Calculated properties

r2SCAN+SOC run on Mg5ScPd3Zn3 (Imm2) (remark: doubtful: it includes the strain energy of another functional's geometry) finished: energy relative to the composition-weighted average of Sc2PdZn and Mg2PdZn in their Fm-3m forms = 6.004 meV per atom